DFT results

LDA gives AgCu3Au2Sn2 (space group Amm2) (on the lattice of AgCu3Ni2Sn2) a density of states within about 0.2 eV of the Fermi level of 0.254 states/eV per atom.

PBEsol gives Bi₂K₃ (space group C2/c) a density of states within about 0.2 eV of the Fermi level of 0.748 states/eV per atom.

PBEsol predicts that IrRu3Si4 (space group Pm) (on the lattice of IrNi3Si4) has a density of states within about 0.2 eV of the Fermi level of 0.610 states/eV per atom.

PBE gives W (space group P63/mmc) a density of states within about 0.2 eV of the Fermi level of 1.000 states/eV per atom and a mean Fermi velocity of 5.101 10⁵ m/s.

optB88-vdW gives Pt₃S₂Se₄ (space group C2/m) (ordered C2/m structure with 50% unlike-atom pairs) (remark: doubtful) a density of states within about 0.2 eV of the Fermi level of 0.162 states/eV per atom.

revTPSS predicts that InSb (indium antimonide) (space group R3̄m) (P = 2 GPa) has a density of states within about 0.2 eV of the Fermi level of 0.546 states/eV per atom and a mean Fermi velocity of 12.64 10⁵ m/s.

PBEsol gives Mo₃Re₇ (space group P3m1) (P = 2.5 GPa) a density of states within about 0.2 eV of the Fermi level of 0.978 states/eV per atom.

PBE gives TaNb3P4 (space group Pm) (+1% uniaxial strain along [001]) a density of states within about 0.2 eV of the Fermi level of 0.717 states/eV per atom, an energy relative to the unstrained cell of 1.085 meV/atom and a uniaxial stress, positive in tension of 1.921 GPa.

PBEsol gives ordered Ni₃Ge₀.₅Si₀.₅ (space group P4/mmm) ((001) in-plane biaxial strain of -3%) (remark: doubtful) a density of states within about 0.2 eV of the Fermi level of 0.418 states/eV per atom.

PBE predicts that CoFeMnNi₅ (space group Pmm2) has a density of states within about 0.2 eV of the Fermi level of 0.745 states/eV per atom, a spin polarisation near the Fermi level of -20.73 % and a largest spin moment on one atom of 3.066 μB.

r2SCAN gives TmAs (thulium arsenide) (space group Fm3̄m) (keeping the TmSb lattice) (remark: doubtful) a density of states within about 0.2 eV of the Fermi level of 2.665 states/eV per atom.

PBE+SOC predicts that MoRh (space group R3̄m) ((0001) in-plane biaxial strain of +2%) has a density of states within about 0.2 eV of the Fermi level of 0.927 states/eV per atom and a mean Fermi velocity of 5.706 10⁵ m/s.